With SOGGA11, we obtain for Sc₃In₂Te₆ (space group C2/m) a density of states N(E) averaged over approximately EF ± 0.4 eV of 0.255 states/eV per atom.
Calculations on Y2Se2Te (space group Immm) with MS0 yield a volume per atom of 33 Å³ per atom.
With DFT-HSE06, we obtain for a Mn-for-Si substitution in Bi₂Si₃O₉ (space group P6₃/m) (sublattice concentration 1/6) a calculated largest gap near EF of 2.659 eV, a calculated HOMO-LUMO gap of 2.659 eV, a cell spin magnetic moment of 3 μB and a highest spin magnetic moment among all atomic sites of 2.479 μB.
Calculations on neutral Al on the Ga site (site 3 of 3) in In₂Ga₃AlSb₆ (space group Pm) (24-atom cell, chemical potentials of the pure elements) with DFT-r2SCAN yield a ΔEf of -0.1 eV.